Computed values

compound & system & theory & remark & initial-state O 1s binding energy relative to the average for oxygen in the defect-free film [eV] & initial-state O 1s core-level binding energy shift relative to the same atom in the defect-free structure [eV] \\
\hline
a-InGaZnO$_4$ at a low density of 4.75 g/cm³ & O atom (bonded to 2 Ga and 1 Zn; 2.99 Å from the defect) at an O vacancy holding one H (charge +1; as H on metal; the missing O was bonded to 1 Ga and 3 Zn; nearest metals Ga at 1.7 Å, Zn at 2.0 Å, Zn at 2.3 Å, Zn at 2.6 Å and Ga at 3.8 Å) & r²SCAN & not checked against measurements; a learned potential made the glass; without the cell's charged background, about 0.2 eV higher per unit of positive charge; with the core hole its sign may differ & -0.26 & 0.33 \\
a-InGaZnO (In:Ga:Zn = 5:1:6) & O atom (bonded to 1 In and 3 Zn; 3.46 Å from the defect) at an O vacancy (charge 0; the missing O was bonded to 2 In and 2 Zn; nearest metals In at 1.4 Å, Zn at 2.2 Å, Zn at 2.6 Å, Zn at 2.6 Å and In at 2.7 Å) & r²SCAN & not checked against measurements; a learned potential made the glass; with the core hole its sign may differ & 0.28 & -0.01 \\